{"compound": "bare Ge(100), with buckled dimers (p(2×2))", "system": "surface Ge atom (bonded to H and 3 Ge; 0.4 Å below the adsorbate-free surface's top heavy atom) beside the adsorbed product of the step N2H4 → NHNH2* + H* (N2H4 dissociates at a bond to H), coverage 0.78 per nm²", "method": "r2SCAN+rVV10", "remark": "the product may have lower forms", "r(Ge-H) [angstrom]": 1.55, "shortest Ge–Ge bond length [angstrom]": 2.45, "Ge-Ge bond length (max) [angstrom]": 2.58}